DFT results

Crystal  Symmetry  System  Functional  Remark  Result
the reaction (CH3)3CNH2* → CH3C(CH2)(CH3)NH2* + H* on Ir(111) precovered with 1.9 (Cp) per nm²  -  1.61 nm² cell  harmonic transition-state theory on r2SCAN+rVV10//rev-vdW-DF2  the same calculation in rev-vdW-DF2 missed its lab check on clean surfaces' barriers; the layer has a lower arrangement that the search missed; any barrier to entering the layer is left out; may be too fast, as any rise to the separated fragments isn't counted  log10(sr) at 300 °C, with sr the reactive sticking coefficient without blocking by the layer 0.0
C on N's site with added H near the interface of Al2O3 on GaN(0001)  -  4.1 Å deep in GaN, interface 1, Ga-face (0001) GaN/Al2O3  TASK  one site in one model; one charge is only metastable; the same calculation in HSE06 missed its lab check  Et − Ev (+1/0), GaN -0.47 eV
bare TiN(100)  -  one impact of a neutral 50 eV Ar atom, incident along the normal, aimed at a point 0.1 Å from the highest Ti atom, on a line that passes 0.10 Å from Ti 0.2 Å below the top and 0.10 Å from N 2.2 Å below the top, slab at 0 K, depths below the host's highest atom, negative above it  r2SCAN molecular dynamics  one trajectory, not a mean  ΔE_pot at 0.8 fs -0.03 eV; ΔE_pot at 5 fs -0.05 eV; ΔE_pot at 9.2 fs -0.02 eV; ΔE_pot at 13.4 fs 0.69 eV; ΔE_pot at 17.7 fs 9.00 eV; ΔE_pot at 21.9 fs 30.38 eV
Si dangling bond with three N back-bonds plus an added S atom near the interface between SiO2 and Si3N4  -  6.8 Å deep in a-Si3N4, measured from interface 1  r²SCAN  one site in one model; shallow levels aren't counted; a lower structure may be missing; the passivant also bonds to other atoms  stable charge state at the VBM of amorphous Si3N4 1 e; stable defect charge for the Fermi level at the bottom of the conduction band of amorphous Si3N4 -3 e
α-Al2O3  R-3c  Zr on Al's site, net spin 1 μB at charge 0 and 2 μB at charge -1  HSE06 + one-dimensional multiphonon theory  depends on where the coupling is taken; such values missed their lab check badly, and real capture can be far faster  direct nonradiative multiphonon electron capture cross section at T = 300 K, initial charge state 0 2.3e-16 cm²; direct nonradiative multiphonon electron capture cross section at T = 150 K, initial charge state 0 3.3e-16 cm²; direct nonradiative multiphonon electron capture cross section at T = 450 K, initial charge state 0 1.9e-16 cm²; direct multiphonon electron capture coefficient at 300 K for the defect in charge state 0 4.4e-09 cm³/s; activation energy of the electron capture cross-section near 300 K, charge state 0 -0.01 eV
α-cristobalite SiO2(101) with 4.9 Q3 silanols (single Si-OH) per nm²  -  reaction O-Co(EtCp)* + H2O → O-Co(OH)* + EtCpH (co-reactant's ligand exchange; following O-H* + Co(EtCp)2 → O-Co(EtCp)* + EtCpH; the grafted Co is bonded to one O and one OH of the surface), surface cell area 1.63 nm²  HSE06-D3(BJ)//r2SCAN+rVV10  r2SCAN+rVV10 missed its lab check on barriers; a spin crossing wasn't calculated; its electronic state is in doubt  Ea (relative to the adsorbed state) 0.68 eV; Ea,overall incl. desorption (largest energy increase from any state to a later one) 1.14 eV
Al(111) clean surface  -  reaction F* + SiF3* → SiF4 (ligand's removal by a reducing agent's fragment; following SiF4 → SiF3* + F*; the grafted Si is bonded to one Al of the surface), surface cell area 1.10 nm²  r2SCAN+rVV10  not checked against measurements; the reference surface isn't in its lowest form  forward reaction barrier, Ea,fwd 0.37 eV
interstitial hydrogen just below the rhodium (100) surface  -  weakest-bound of 6 H_ads per cell (10.4 nm⁻²) taken to its lowest-energy site with depth between 2.15 and 4.3 Å, the rest remaining H_ads  rev-vdW-DF2  -  largest atomic displacement in the host lattice caused by all the cell's hydrogen atoms together 0.07 angstrom; energy needed to deform the host lattice to accommodate all H atoms in the cell 0.14 eV
monoclinic ZrO2  #14  native O interstitial next to a Si-on-Zr substitution, charge -1, spin 1/2, about C1 symmetry, nucleus: Zr with 7 O at 2.08 to 2.21 Å, 3.28 Å from the atom with the most spin  DD-PBE0 on HSE06 geometries  this charge is never the stable one; the isotropic part lacks core polarization  ⁹¹Zr anisotropic hyperfine coupling constant b (A∥ = a + 2b) -0.75 MHz
tungsten vacancy at the silicon/tungsten-terminated (110) face of WSi2 in the C11b structure  -  without surface reconstruction  r²SCAN  not checked against measurements; this ideal face wouldn't be stable in equilibrium; may not be converged with the cell's size  effective energy of formation at 300 °C with respect to the bulk stoichiometric crystal -0.27 eV
tetragonal (P42/nmc) HfO2 with Al on 3.12% of the cation sites and P on 3.12% of the cation sites  -  stress-free, one quasi-random Hf30AlPO64 cell  r2SCAN+rVV10  the tetragonal cell is distorted, and is tetragonal only on average  mean atomic charge of Al from Bader analysis 2.59 e; mean atomic charge of Hf from Bader analysis 2.74 e; mean atomic charge of P from Bader analysis 3.88 e; mean atomic charge of O from Bader analysis -1.38 e
F-43m GaAs host with calcium incorporated at 3.12% of the gallium lattice positions (6.9×10²⁰ cm⁻³)  -  neutral dopants in a periodic supercell, undoped r2SCAN lattice parameters, without SOC  TASK on r2SCAN geometries  not checked against measurements  Bloch character of the unfolded band at the Fermi energy 69 %; contribution of calcium orbitals to the band on the Fermi surface (FS) 3.7 %; site-projected band weight at the Fermi surface (replaced atom, before doping) 0.8 %
HfO2  #29  Mg-on-Hf substitution next to a La-on-Hf substitution, charge 0, spin 1/2, about C1 symmetry, nucleus: O with 2 Hf at 2.03 Å and 1 La at 2.37 Å, 2.54 Å from the atom with the most spin  r2SCAN on HSE06 geometries  the electron may be partly the host's own; in a test radical the isotropic part was over 25% off the all-electron value  isotropic ¹⁷O hyperfine constant A_iso -18.1 MHz; electron–nuclear dipolar coupling constant T for ¹⁷O (A∥ = A_iso + 2T) -17.2 MHz
CH2NH2 on the Al/Ru-terminated (110) surface of RuAl  -  -  rev-vdW-DF2  -  closest C(ads)–Ru(surf) contact 2.14 angstrom; closest N(ads)–Ru(surf) contact 2.18 angstrom; C-H bond length of the adsorbed species 1.10 angstrom; C-N bond length of the adsorbed species 1.48 angstrom; N-H bond length of the adsorbed species 1.02 angstrom
BN  #216  Si-on-B substitution next to a S-on-N substitution, global-minimum configuration found for each charge state  DD-r2SCAN  the pair may not be bound; not checked against measurements  relaxation volume of the defect with charge +2, electron chemical potential at the VBM 16.6 Å³; relaxation volume ΔV_rel of the +2 charge state, Fermi energy at the conduction band edge 17.9 Å³; change in formation energy per unit tensile biaxial strain in the (001) plane for charge state +2 with the Fermi level at the valence band maximum -669 meV/%; rate of change of the formation energy with uniaxial-stress tensile strain along [110], q = +2, Fermi energy at the valence band edge, lowest value over orientations -353 meV/%; maximum strain derivative of the defect formation energy over orientations, uniaxial tension along [110], charge state +2, Fermi level at the VBM -322 meV/%
HfO2 in the tetragonal P42/nmc structure with Gd replacing 6.25% of the cations, charge-balanced by vacancies on 1.56% of the O sites  -  in-plane lattice fixed to the polar phase's (001) plane at 0% biaxial strain, most stable orientation of this phase, one Hf30Gd2O63 special quasirandom structure  r²SCAN  the same calculation in r2SCAN+rVV10 missed its lab check; the tetragonal cell is distorted, and is tetragonal only on average  energy difference from the polar Pca2_1 film, E − E_film(Pca2_1) 39.3 meV per formula unit
a-In–Ga–Zn–O with cation ratio In:Ga:Zn = 1:4:1  -  Ga atom (neighbours O at 1.85, 1.86 and 1.95 Å; H at 1.61 Å; nearest metal Ga at 3.11 Å; 1.61 Å from the defect) at an O vacancy holding two H (charge +2; as one H on metal and a hydroxyl; the missing O was bonded to 2 Ga and 1 Zn; nearest metals Ga at 1.8 Å, Ga at 1.9 Å, Zn at 2.6 Å, Ga at 2.9 Å and Ga at 3.7 Å)  r2SCAN ΔSCF  not checked against measurements; a learned potential made the glass; without the cell's charged background, about 0.2 eV higher per unit of positive charge  Ga 2p chemical shift in binding energy, referenced to the average of all Ga sites in the defect-free film 0.13 eV
SiH3(NMe2) adsorbed on Si(111), with one OH on each top Si atom  -  coverage 0.87 per nm², intact  RPBE-D3//r2SCAN+rVV10  not checked against measurements; an idealized termination  E_slab+ads − E_slab − E_ads,free -0.56 eV
RhSi  #62  Os-on-Si substitution  r²SCAN  -  Os Bader charge -0.39 e; atomic magnetic moment of osmium 0 μB; relaxation volume 5.0 Å³; minimum Os-Si distance 2.44 angstrom; minimum Os-Rh distance 2.50 angstrom
Ru(0001) with a (2×2) O adlayer at quarter-monolayer coverage in hcp hollows  -  band of the umbrella of CH3 bonded to C (mixed with the scissor of CH2 bonded to C and two Ru; 2 modes per cell) at the reacting site after the step ZnEt2 → ZnEt* + Et*, 1.0 nm² supercell  r2SCAN+rVV10  such values missed their lab check in r2SCAN+rVV10; the product may have lower forms  mean harmonic wavenumber weighted by IR intensity 1395 cm^-1
Si0.5Ge0.5(100) with OH bonded to each dimer's Si and H bonded to its Ge, alternating from side to side along the dimer row  -  band of the O-H stretch of weakly hydrogen-bonded OH bonded to Si (2 modes per cell) at the reacting site after the step O-H* + SiMe3(NMe2) → O-SiMe3* + HNMe2, 1.2 nm² supercell  r2SCAN+rVV10  not checked against measurements; one random arrangement of the alloy; the product may have lower forms  infrared band strength per cell for out-of-plane polarisation 45 km/mol
AlN(10-10) surface with each top-layer Al capped by one OH and each top-layer N by one H  -  band of the O-H stretch of weakly hydrogen-bonded OH bonded to Al (3 modes per cell) at the reacting site before the step O-H* + SiMe3(NMe2) → O-SiMe3* + HNMe2, 0.9 nm² supercell  r2SCAN+rVV10  not checked against measurements  infrared band strength per cell for out-of-plane polarisation 42 km/mol
protolytic ligand exchange Al(CH3CH(CH3)O)(CH3O)(CH3) + CH3OH → Al(CH3CH(CH3)O)(CH3O)2 + CH4 in the gas phase  -  -  PBE0-D3(BJ)//ωB97X-D3(BJ)  the same calculation in ωB97M-V missed its lab check on activation energies  enthalpy of the singlet transition state relative to the separated reactants at 298 K -20.0 kJ/mol
In-Zn-O in the amorphous phase (In:Zn at. ratio 2:1)  -  Zn atom (neighbours O at 1.87, 1.95 and 2.16 Å; H at 1.60 Å; nearest metal Zn at 2.61 Å; 1.6 Å from the defect) at an O vacancy holding two H (charge 0; as two H on metals; the missing O was bonded to 1 In and 2 Zn; nearest metals Zn at 2.0 Å, In at 2.1 Å, Zn at 2.3 Å, In at 3.4 Å and In at 3.4 Å)  HSE06 ΔSCF on r2SCAN geometries  not checked against measurements; a learned potential made the glass  Zn 2p chemical shift in binding energy, referenced to the average of all Zn sites in the defect-free film 0.31 eV